Q: What does DFT-PBE give for BaZrFe4P4 (C2/m) (+1.6% biaxial strain in the (100) plane)?
A: The lattice parameter a is 10.48 Å, the cell parameter along the b axis is 3.908 Å, the c is 7.909 Å, the density ρ is 6.356 g/cm3, the average nearest-neighbor distance ⟨d_NN⟩ is 2.366 Å and the minimum distance from Zr to its nearest neighbors is 3.021 Å.

Task: estimate the MACE-MPA-0 (machine-learned potential) result for Mg4SeTe3 (No. 115) (remark: without LO-TO splitting).
Answer: highest phonon wavenumber at q = 0 (without LO–TO splitting) 274 cm^-1

Task: estimate the DFT-PBEsol result for HfCu (No. 221).
Answer: electronic density of states near the Fermi level (within about 0.2 eV) 1.459 states/eV per atom, average electron speed at the Fermi level 2.597 10⁵ m/s, VRH shear modulus G 28.94 GPa, Young's modulus (Voigt–Reuss–Hill average) 81.30 GPa, C11 159.7 GPa and C12 133.4 GPa

Task: estimate the DFT-r2SCAN result for GeSi7 (No. 121).
Answer: VRH shear modulus G 67.95 GPa, Young's modulus (Voigt–Reuss–Hill average) 164.5 GPa, C11 164.3 GPa, C12 60.03 GPa and C13 60.02 GPa